Computed values

With r²SCAN+rVV10, we obtain for the reaction Si-H* + aniline → Si-NHPh* + H2 on H-covered Si0.5Ge0.5(100)-(2×1) in which both atoms of every dimer carry one H each (1.22 nm² cell) (remark: one random arrangement of the alloy) a H-H distance at the transition state (a bond that the reaction forms) of 1.12 Å, a N-Si distance at the transition state (a bond that the reaction forms) of 1.90 Å, a Si-H distance at the transition state (a bond that the reaction breaks) of 1.87 Å, a N-H distance at the transition state (a bond that the reaction breaks) of 1.24 Å and a lower bound on the transition state's imaginary frequency of 1425 cm-1.